Simulation summary

With DFT-r2SCAN, we obtain for cubic Laves phase Cr2Nb a ΔEf of 0.15 eV per atom. Measurements on Cr2Nb (Fd-3m) find a formation enthalpy of -5 kcal/mol, or -0.0723 eV/atom (298 K).

With DFT-r2SCAN, we obtain for Cu3Ba (#166) a ΔEf of -0.03 eV per atom.

With r2SCAN+rVV10, we obtain for Na4Au2Se (I4/mmm) a ΔEf of -0.64 eV per atom.

Calculations on CsPt3IrTe2S6 (P-3m1) with r2SCAN+rVV10 yield a ΔEf of -0.58 eV per atom.

With DFT-r2SCAN, we obtain for cobalt aluminide (#198) (no spin) a ΔEf of -0.32 eV per atom. Measurements on CoAl (CsCl type, Pm-3m) find a formation enthalpy of -0.572 eV/atom.

Calculations on HgNa2Se2 (#12) with r2SCAN+rVV10 yield a ΔEf of -0.87 eV per atom.

With DFT-r2SCAN, we obtain for Mo7VGe4Si12 (#123) a ΔEf of -0.37 eV per atom.

Calculations on NbNaTe2 (#160) with r2SCAN+rVV10 yield a ΔEf of -0.76 eV per atom.

Calculations on Au3Cu4PbO12 (#3) with DFT-r2SCAN yield a ΔEf of -0.47 eV per atom.

With DFT (LDA), we obtain for Tl2Cd4Hf6N3 (#12) a ΔEf of -0.92 eV per atom.

With r2SCAN+rVV10, we obtain for MnAg2Na4Cl8 (#47) a ΔEf of -1.65 eV per atom.

With DFT-r2SCAN, we obtain for CaPbScTaO6 (R3) a ΔEf of -3.03 eV per atom.